Computed values

[PBEsol] TiRu5Si4 in P4/mmm: elastic constant C33 = 489.6 GPa, elastic constant C44 = 83.98 GPa, isotropic Poisson ratio (VRH) = 0.312, longitudinal sound velocity v_l (polycrystalline) = 6.942 km/s, polycrystalline shear wave velocity = 3.628 km/s, Debye temperature from elastic wave velocities = 518.1 K
[mBEEF] KInS in P21/m: electron band mass = 0.45 m0
[HSE06] Mg2Lu3In in P-3m1: average volume per atom = 25.6 Å³/atom
[HSE06] LaPtO4 in P-1 (remark: doubtful: the run may have ended in a false, metastable or unconverged electronic or spin state): formation energy = -1.49 eV per atom
[HISS] Zn5Ga2S8 in I-4m2: calculated minimum direct band gap = 3.556 eV
[PET-MAD-S 1.6 (machine-learned potential)] KAlSi in P-6m2: Hill shear modulus = 27.40 GPa, Young's modulus (Voigt–Reuss–Hill average) = 66.26 GPa, elastic constant C11 = 122.4 GPa, elastic constant C12 = 37.05 GPa, elastic constant C13 = 7.07 GPa, elastic constant C33 = 45.62 GPa
[vdW-DF-cx] WSe3 in Pm-3m: average volume per atom = 29.6 Å³/atom
[SevenNet-l3i5+D3(BJ) (machine-learned potential)] Cd6Se3STe2 in C2: polycrystalline shear wave velocity = 1.463 km/s, Debye temperature from elastic wave velocities = 158.4 K
[PBEsol] BiGaO3 in R3c: average volume per atom = 12.1 Å³/atom
[r2SCAN] LuGeNO2 in Imma: average volume per atom = 10.6 Å³/atom
[r2SCAN] Ti2C in P-3m1: electronic DOS in a window of about ±0.4 eV centered on the Fermi energy = 0.782 states/eV per atom
[r2SCAN] Pt4Pd6LiCu in I4/mmm: volumetric mass density = 14.29 g/cm3, mean nearest-neighbor separation = 2.679 Å, lattice parameter a = 3.908 Å, unit-cell edge length c = 22.67 Å, average bond length from Cu to its 12 closest atoms = 2.651 Å, average bond length from Li to its 12 closest atoms = 2.651 Å